First-principles data

According to DFT-HSE06, KBeP [P4/nmm] has a theoretical VBM–CBM gap of 1.99 eV.

At the DFT-HSE06 level, LiRaAl4O6N [P63mc] shows a theoretical VBM–CBM gap of 6.33 eV.